Calculated properties

crystal, space group, system, theory, result
tetragonal Cd1 Mg1 Zn2, "I4/mmm, #139", lattice fixed to that of MgAuZn2, PET-MAD-S 1.6 (machine-learned potential), lowest optical phonon at the zone centre (negative if imaginary) 123.0 cm⁻¹
InGaAlN3, P3m1, -, B1WC, computed band gap 1.90 eV
triclinic Ga1 P1 S1 Se3, "P1, #1", "biaxially strained by +1.5% in the (001) plane, cell otherwise fixed", DFT-PBEsol, computed smallest direct gap 1.836 eV
triclinic Al1 In4 P4 Sb1, "P1, #1", -, HISS, computed band gap 1.98 eV
orthorhombic Al2 As4 In3 Sb1, "Imm2, #44", -, PET-OMat-S (machine-learned potential), lowest optical phonon at the zone centre (negative if imaginary) 41.44 cm⁻¹
NbNiGe, P4/nmm, -, LAK, density of states within about 0.2 eV of the Fermi level 0.837 states/eV per atom
orthorhombic Ca2 Co1 Ni1 P4 Pt2, "C222, #21", -, PBEsol+DMFT, computed band gap 0.00 eV
trigonal C2 Ga2 Mo3 Zr1, "P3m1, #156", -, SevenNet-l3i5 (machine-learned potential), elastic constant C44 70.29 GPa; Poisson's ratio (Hill average) 0.332; longitudinal speed of sound in a polycrystal 5.488 km/s; transverse speed of sound in a polycrystal 2.752 km/s; elastic Debye temperature 378.3 K